First-principles data

Within r2SCAN+rVV10, the (10-1) face of sodium scandium fluoride (Na3ScF6) (P2_1/c) is found to have an IP of 8.4 eV.

K3SbO4 (P2/c) was studied in HSE06, where its calculated smallest direct band-gap energy Eg,dir equals 3.97 eV and its calculated band gap in the presence of spin-orbit coupling equals 3.83 eV.

ordered Sn0.25Ge0.75Se (Pm) was studied in r2SCAN+rVV10, where its total magnetic moment per atom equals 0.0 Bohr magnetons per atom.

Within r2SCAN, against HSE06's band edges, interstitial Cl in Al10Si2O19 (Pm) is found to have a deepest defect transition level, from the nearer of the VBM and CBM of 1.88 eV and an acceptor level position above Ev of 1.88 eV.

Within r2SCAN, hexagonal NbSi2 is found to have a ΔEf of -0.5 eV/atom. In experiments on it, the formation enthalpy is -138 kJ/mol (298 K).

Interstitial H in Cd3ZnTe4 (I-42m) was studied in the study of a defect in HSE06 (with r2SCAN+rVV10's lattice and size correction), where its EC − ED (HSE06) equals 0.50 eV, its HSE06 defect acceptor level above the VBM equals 1.21 eV, its deepest defect level from the nearest band edge (HSE06) equals 0.50 eV and its HSE06 formation energy of H_i⁺ at the VBM (H2 gas reference) equals 1.05 eV.

Within HSE06, ordered K0.5Na0.5SnOF3 (Pnma) is found to have a calculated smallest direct band-gap energy Eg,dir of 4.91 eV, a calculated band gap in the presence of spin-orbit coupling of 4.91 eV, a crystallographic density Dx of 4.06 g/cm3 and an energy above the lowest-energy combination of other phases of 82 meV/atom.

HfZrO4 (P21/c) was studied in r2SCAN, where its calculated band gap equals 4.2 eV.